DFT results

Cu (space group Fm-3m), adsorbed atomic F on the (111) surface, unreconstructed, with the A step (close-packed, with a square microfacet), on the vicinal (557) surface with terraces 12.4 Å wide, one F per 7.6 Å of step, with F in the terrace's middle, in an fcc hollow, bonded to 3 Cu of the terrace / PBEsol (remark: converged only to about 0.04 eV) / work function change relative to the clean surface: 0.18 eV
hexagonal Ru (ruthenium) (space group P6_3/mmc), aluminum impurity atom on the (0001) facet, Al dopant in a topmost-layer Ru site midway across the terrace, line density 1 per 8.1 Å of step, close-packed B step (triangular riser), non-reconstructed (01-19) vicinal face, A-B step alternation, 10.5 Å mean terrace width / PBEsol (remark: converged only to about 0.04 eV) / work function change relative to the clean surface: -0.02 eV
Pt (space group Fm-3m), adsorbed atomic H on the (111) surface, unreconstructed, with the B step (close-packed, with a triangular microfacet), on the vicinal (332) surface with terraces 12.8 Å wide, one H per 8.3 Å of step, with H at the step, in an hcp hollow, bonded to 1 Pt of the step's edge and 2 Pt of the terrace / PBEsol (remark: converged only to about 0.04 eV) / work function change relative to the clean surface: -0.02 eV